* Ti3NiSi8 in No. 65, lattice parameters set to Co3NiSi8 values: GGA-PBE near-Fermi-level density of states (DOS, window half-width ≈ 0.4 eV) 0.480 states/eV per atom
* ordered GeS0.5Se0.25Te0.25 in No. 6: GLLB-SC electron band mass 0.18 m0